Computed values

An In atom (bonded to 4 O and 1 H; to 6 O without the defect; 1.91 Å from the defect) at an O vacancy holding one H (charge -1; as H on metal; the missing O was bonded to 1 In and 3 Zn; nearest metals Zn at 1.7 Å, In at 2.0 Å, Zn at 2.3 Å, Zn at 3.1 Å and Zn at 3.2 Å) in low-density non-crystalline InGaZnO4 (mass density 4.75 g/cm³) was studied in HSE06 on r2SCAN geometries (remark: such values missed their lab check, which had only other elements; a learned potential made the glass; it may ionize in a larger cell; metals trap two of the electrons, and in HSE06 such forms are almost never as stable as charge +1), where its C_Q (e²qQ/h) of ¹¹⁵In equals -175 MHz.